First-principles data

Within RPBE, Ta diffusion along the Σ = 5 symmetrical [001] tilt boundary on the (210) plane in body-centred cubic Mo (remark: the same calculation in r2SCAN missed its lab check; may depend on the cell's width) is found to have an E_seg relative to the most stable bulk Mo site (negative = bound) of -0.13 eV.